DFT results

Si2CN4 (silicon carbodiimide nitride) (space group Aea2), Hf_C center | HSE06 hybrid DFT (remark: this charge state isn't settled) | minimum Hf–N interatomic distance in charge state +1 1.85 Å | Hf displacement from the ideal lattice site, charge state +1 1.98 Å | minimum Hf–N interatomic distance in charge state 0 1.87 Å | Hf displacement from the ideal lattice site, charge state 0 1.47 Å | minimum Hf–N interatomic distance in charge state -2 1.90 Å | Hf displacement from the ideal lattice site, charge state -2 1.77 Å